DFT results

formula & symmetry & system & functional & result \\
\hline
rhombohedral CuF$_{3}$ & R$\bar{3}$c, #167 & S on the F site, 1 in 24 & r2SCAN & lattice parameter a 4.830 Å; lattice parameter c 13.23 Å; average distance from the dopant site to its 2 nearest neighbors 2.240 Å; volume change per atom -5.088 % \\
monoclinic YP$_{5}$ & P2$_{1}$/m, #11 & Hf on the Y site, 1 in 6 & r2SCAN & lattice parameter a 4.924 Å; unit-cell parameter b 9.355 Å; lattice parameter c 5.309 Å; average distance from the dopant site to its 8 nearest neighbors 2.836 Å; volume change per atom -2.612 % \\